Computed values

Q: What does DFT-LDA give for the (100) surface of ZrSbSe (Immm) (5.6 Å film)?
A: The vacuum work function is 3.8 eV.

Task: estimate the DFT (r2SCAN) result for the neutral Pd vacancy in ZrPd2Sb (P63/mmc) (32-atom supercell).
Answer: near-Fermi-level density of states (DOS, window half-width ≈ 0.4 eV) 0.469 states/eV per atom

Q: What does DFT (r2SCAN) give for Sc5CuS8 (F-43m)?
A: The electron effective mass is 0.62 m_0.

Task: estimate the rMS-RPBEl result for the neutral Pt vacancy in FePtCu2 (P4mm) (32-atom supercell).
Answer: near-Fermi-level density of states (DOS, window half-width ≈ 0.4 eV) 0.607 states/eV per atom, degree of spin polarisation around E_F -37.97 %, total magnetic moment per cell 25.35 Bohr magnetons and maximum site-projected spin moment 2.956 Bohr magnetons